ordered In₀.₆Ga₀.₂Al₀.₂Sb in P1, Cm ordering, 42% unlike pairs by PET-OMat-S (machine-learned potential) -> energy relative to the Cm order with 37% unlike pairs -1.236 meV/atom